First-principles data

Task: estimate the DFT-r2SCAN result for Co3RuB5 (space group Cm).
Answer: ΔHf -0.05 eV atom⁻¹

Task: estimate the r2SCAN+rVV10 result for Mg3Zr4N7 (space group Cmmm).
Answer: ΔHf -1.73 eV atom⁻¹

Task: estimate the r2SCAN+rVV10 result for Nb5SiSb2 (space group Cmcm).
Answer: ΔHf -0.34 eV atom⁻¹

Task: estimate the r2SCAN+rVV10 result for monoclinic Bi3SbS6 (space group Pc).
Answer: ΔHf -0.34 eV atom⁻¹